crystal	symmetry	method	result	observed
BaPdZnIn	R3m	r²SCAN	daylight through a 10 nm film 51 %; width of hyperbolic range 0.00 eV; mean interband ε2 from 800 to 2500 nm 31	-
brownmillerite-type C2A	-	r2SCAN shifted to the HSE06 gap	refractive index at 589 nm (along a) 1.78; refractive index at 589 nm (along b) 1.77; refractive index at 589 nm (along c) 1.76	-
Sn6PTe3S2	C2/m, No. 12	r2SCAN+rVV10	electrons per atom (filled shells, Sn 5s) 1.8; band centre from the Fermi level (filled shells, Sn 5s) -6.14 eV; electrons per atom (filled shells, Sn 5p) 1.9; electrons per atom (filled shells, P 3p) 3.7; band centre from the Fermi level (filled shells, P 3p) -3.29 eV; electrons per atom (filled shells, Te 5s) 1.8	-
Ga4Cu3Zr2	Cmce, No. 64	r²SCAN	interband ε2 (0.5 eV) 70; interband ε2 (0.75 eV) 58; interband ε2 (1 eV) 43; interband ε2 (1.25 eV) 28; interband ε2 (1.5 eV) 24; interband ε2 (2 eV) 18	-
CuLaP2	Fmm2, No. 42	r²SCAN	field gradient Vzz (La) 1.81 ×10²¹ V/m²; field gradient's asymmetry (La) 0.48; quadrupole coupling size (La) 9.01 MHz; highest NQR line (La) 1.88 MHz; field gradient Vzz (Cu) 0.68 ×10²¹ V/m²; field gradient's asymmetry (Cu) 0.21	-
triclinic potassium gadolinium double molybdate	-	r²SCAN	energy above hull 0.0 meV/atom; cohesive energy 5.85 eV/atom; density 4.95 g/cm³	-
MoIn2O6	P4_2/mnm, No. 136	r²SCAN	mean Bader charge (In) 2.04 e; mean Bader charge (Mo) 2.94 e; mean Bader charge (O) -1.17 e	-
CoSiF6·6H2O	P-1, No. 2	r2SCAN+U+rVV10	electron density of states mass 21 m_e; effective density of conduction states at 300 K 2.4e+21 per cm³; distance to the next conduction band of its spin 0.78 eV; distance to the conduction bottom of the other spin 0.73 eV; hole density of states mass 18 m_e; effective density of valence states at 300 K 2e+21 per cm³	-
PtRh	I4_1/amd, No. 141	r²SCAN	states at the Fermi level 1.57 per eV per atom	-
K4La3PuO8	R-3m	r²SCAN	sizes of spin moments (with spin-orbit coupling, Pu) 4.23 μB; net spin moment (with spin-orbit coupling) 4.85 μB per formula unit	-
Ga3Mg6Sr2	P-62m, No. 189	r²SCAN	mean Bader basin volume (Sr) 22.1 Å³; mean Bader basin volume (Mg) 14.1 Å³; mean Bader basin volume (Ga) 51.9 Å³	-
Sc5TlS8	C2/m, No. 12	r²SCAN	electron density of states mass 1.3 m_e; effective density of conduction states at 300 K 3.7e+19 per cm³; distance to the next conduction band 0.19 eV; hole mass 0.73 m_e; hole density of states mass 1.1 m_e; effective density of valence states at 300 K 2.7e+19 per cm³	-
SnMg2N	P6_3/mmc, No. 194	r²SCAN	interband ε2 (3 eV) 6.1; interband ε2 (5 eV) 5.2	-
tellurium(IV) oxide	Ima2, No. 46	HSE06	calculated band gap 3.93 eV	TeO2 (amorphous): optical gap = 3.79 eV (bulk glass)
Ti2Cs3Br9	Cmc2_1, No. 36	r2SCAN+U+rVV10	mean electron mass 5.10 m_e	-
TlRuP2O8	R-3, No. 148	r²SCAN	distance to the next valence band of its spin 0.01 eV	-